α-cristobalite SiO2(101) with 4.9 single silanols per nm², loss peak (mostly the O-H stretch of hydrogen-bonded OH bonded to Si) in the infrared difference spectrum (after less before, reacting groups only, field normal to the surface, 20 cm-1 line width) of the step O-HfCl3* + glycol → O-HfCl2(OCH2CH2OH)* + HCl (earlier: HfCl4 binds at O-H and loses Cl as HCl), 1.6 nm² cell; r²SCAN+rVV10 (remark: such values missed their lab check in r2SCAN+rVV10; the product may have lower forms); harmonic wavenumber 3634 cm-1